amorphous HfO2 with 6.7×10¹⁴ OH/cm², reaction [C4H9S]* + HfCp2Me2 → Me* + [C4H9S]Hf(C5H5)2Me (HfCp2Me2 = bis(cyclopentadienyl)dimethylhafnium) at a full inhibitor layer of butanethiol (bound by BuSH + OH* → C4H9S* + H2O; 3.3 per nm²), less one molecule per cell,, supercell area of 1.19 nm² / optB88-vdW//r2SCAN+rVV10 (remark: not checked against measurements; an unconfirmed saddle; one patch of a glass that a learned potential made) / transition-state energy (relative to the separated reactants): 0.22 eV / activation barrier (from the adsorbed state): 1.26 eV
Hf(OEt)4 adsorbed on amorphous Si3N4 with 4.3 NH2 and 4.3 NH per nm², not dissociated, surface concentration 0.43E14 cm-2 / rev-vdW-DF2//r2SCAN+rVV10 (remark: not checked against measurements; one small patch, and a learned potential made the glass; counts from the monomer, though the vapour can be largely dimers; the surface is metastable, as it has a lower form) / adsorption energy (negative if bound): -1.92 eV
hexagonal La2O3 in P-3m1, Ni on La's site / r2SCAN with HSE06 band edges (remark: less sure for a partly filled d or f shell; r2SCAN misplaces the host's 4f levels; the host's gap may be too narrow; this method missed its lab check) / transition level above valence band (-2/-3): 4.11 eV / transition level below conduction band (-2/-3): 1.18 eV
elementary step AlHI* + * → AlH* + I* on Al3Ti(110) with Al termination / harmonic transition-state theory on r2SCAN+rVV10//rev-vdW-DF2 (remark: the same calculation in rev-vdW-DF2 missed its lab check on barriers) / log10 of the forward rate constant in s⁻¹ (200 °C): 11.2 / log10 of the forward rate constant in s⁻¹ (300 °C): 11.5 / log10 of the forward rate constant in s⁻¹ (400 °C): 11.7 / log10 of the backward rate constant in s⁻¹ (300 °C, per site at unit coverages): 12.4
an isolated pair of neutral Ta and Au atoms, lowest electronic state found, spin-unrestricted / scalar-relativistic Hartree-Fock (remark: unlike r2SCAN's) / net number of unpaired spins (0.7 Å apart): 4
cubic IrAl in Pm-3m, Hf substituting for Al at the (110) antiphase boundary, fault vector 1/2[1-11], slid laterally off the ideal configuration / DFT-r2SCAN (remark: not checked against measurements) / segregation energy (on the site nearest the fault plane, negative if bound): -0.663 eV
Ga dangling bond (backed by three N) with added F near the interface of SiO2 on the polar faces of Al0.25Ga0.75N, in Al0.25Ga0.75N, 0.5 Å from the metal-polar Al0.25Ga0.75N(0001)/SiO2 interface (no. 1) / DFT-r2SCAN (remark: one site in one model; the site was built around H, so may be tight; a lower structure may be missing; the passivant doesn't stay bonded at the defect; the defect moves or rebonds away from this site; not checked against measurements) / binding energy (positive if bound) relative to a free F atom (charge 0 before and after): 6.42 eV / binding energy (positive if bound) relative to a free F atom (charge -1 before and after): 6.40 eV / binding energy (positive if bound) relative to a free F atom (Fermi level at the VBM of Al0.25Ga0.75N): 3.96 eV / binding energy (positive if bound) relative to a free F atom (Fermi level at mid-gap of Al0.25Ga0.75N): 5.41 eV / binding energy (positive if bound) relative to a free F atom (Fermi level at the CBM of Al0.25Ga0.75N): 6.42 eV
zinc–yttrium neutral-atom pair in isolation, lowest-energy state found, zero impact parameter, as a function of c.m. collision energy / scalar-relativistic MP2 (remark: not checked against measurements) / distance of closest approach (at 3 eV): 2.017 Å / distance of closest approach (at 30 eV): 1.352 Å / distance of closest approach (at 100 eV): 1.057 Å / distance of closest approach (at 300 eV): 0.818 Å / distance of closest approach (at 1000 eV): 0.607 Å / distance of closest approach (at 3000 eV): 0.4246 Å